With r2SCAN+SOC, we obtain for NiCu [I41/amd] a DOS near EF (about ±0.2 eV) of 1.260 states/eV per atom. Calculations on a neutral K-on-Na antisite (site 2 of 2) in KNa2AsI6 [R3] (40-atom cell) with r²SCAN yield a computed widest DOS gap near the Fermi level EF of 2.824 eV and a computed ε(lowest unoccupied) − ε(highest occupied) of 2.824 eV. With r²SCAN, we obtain for an Ag2Te3(0 1 0) slab [Immm] (8.7 Å thick film) a surface formation energy of 0.44 J m⁻². Calculations on neutral interstitial N (N_i) in SrAg3Al2 [Cmcm] (pure-element reservoirs, 24-atom supercell) with r2SCAN+SOC (remark: doubtful: it includes the strain energy of another functional's geometry) yield a defect formation enthalpy ΔHf of -0.48 eV. Calculations on Au incorporated on the Al sublattice (Au_Al) in Pd2Al [Pnma] (on 1 of 8 sublattice sites) with GGA-PBEsol yield a DOS near EF (about ±0.4 eV) of 0.373 states/eV per atom. With r2SCAN+rVV10, we obtain for Si incorporated on the O sublattice (Si_O) in delafossite YCuO2 [R-3m] (6.25% Si doping) a computed ε(lowest unoccupied) − ε(highest occupied) of 0.415 eV. Calculations on a SrGaN(1 1 0) slab [P4/nmm] (10.7 Å thick film) with HSE (remark: doubtful: it includes the strain energy of another functional's geometry) yield a surface formation energy of 0.46 J m⁻². With r²SCAN, we obtain for a neutral Ga-on-Mg antisite (Ga_Mg) (13-fold site) in Mg4GaSn3 [P4/mmm] (supercell of 32 atoms) a mean outward relaxation of the nearest neighbours around the defect of -0.024 Å and a maximum displacement of a host atom from its unrelaxed position of 0.126 Å. With GGA-PBEsol, we obtain for CoSbP [P2_1/c] a V/N of 15.9 Å³ per atom. Calculations on a Pt2AgTe3(0001) slab [P-3m1] (10.3 Å thick film) with GGA-PBEsol yield a DOS near EF (about ±0.2 eV) of 0.297 states/eV per atom. Calculations on a SrCa2Au3(1 1 0) slab [P4/mmm] (10.3 Å thick film) with HISS (remark: doubtful: it includes the strain energy of another functional's geometry) yield a surface formation energy of 0.56 J m⁻². Calculations on CdIn5Ga2As6Sb2 [Cm] (well-separated dopants) with HSE yield a computed ε(lowest unoccupied) − ε(highest occupied) of 0.000 eV. Calculations on Ir incorporated on the Ni sublattice (Ir_Ni) in BaCo3NiO8 [R-3m] (on 1 of 4 sublattice sites) with vdW-DF-C09 yield a cell spin magnetic moment of 4.998 Bohr magnetons and a highest spin moment of any atom of 0.567 Bohr magnetons. Calculations on Y2Ir4CoSi3 [P-4m2] with r2SCAN+rVV10 yield a DOS near EF (about ±0.4 eV) of 0.461 states/eV per atom, a spin polarisation in the vicinity of the Fermi level of -3.03 % and a highest spin moment of any atom of 2.015 Bohr magnetons. Calculations on the (11-20) surface of CrCdO6I [P312] (10.2 Å film) with GGA-PBEsol (remark: not the ground state) yield a computed VBM–CBM gap of 0.00 eV. With HSE, we obtain for Zn2In3 [P6_3/mmc] a DOS near EF (about ±0.4 eV) of 0.338 states/eV per atom. Calculations on a neutral Al-on-Y antisite (4-fold site) in Y3Al2 [P4/mbm] (30-atom cell, Al-rich) with HSE (remark: doubtful: it includes the strain energy of another functional's geometry) yield a defect formation enthalpy ΔHf of -0.87 eV. With HSE, we obtain for ordered RbPt2Se1.5S1.5 [P1] a ρ of 6.847 g/cm3, a mean nearest-neighbour (NN) spacing of 2.552 Å, an a of 7.178 Å, a lattice parameter b of 7.236 Å, a unit cell dimension c of 7.861 Å and a mean interatomic distance between selenium and its 3 nearest neighbouring atoms of 2.466 Å. Calculations on a film, in (001) orientation, of Au2Al (thickness of about 11 Å, with substitution of the outermost Au by Ag) with LDA yield an E_vac − EF of 4.37 eV. With r²SCAN, we obtain for a neutral P-on-S antisite (P_S) in Y8As3PS3 [R-3m] (supercell of 30 atoms) a DOS near EF (about ±0.4 eV) of 0.344 states/eV per atom. With MVS, we obtain for CrRh8 [I4/mmm] a DOS near EF (about ±0.4 eV) of 1.101 states/eV per atom. Calculations on a neutral Y vacancy defect (Vac_Y) in tetragonal LiYF4 (supercell of 24 atoms) with r²SCAN yield a cell spin magnetic moment of 3 Bohr magnetons and a highest spin moment of any atom of 0.493 Bohr magnetons. With HSE, we obtain for Au substituting for Ag (site 4 of 7) in Pd3Ag13 [Amm2] (1 in 26) a DOS near EF (about ±0.4 eV) of 0.207 states/eV per atom. With HSE, we obtain for RbCrVCl6 [P312] a net magnetization of 0.67 μB/atom.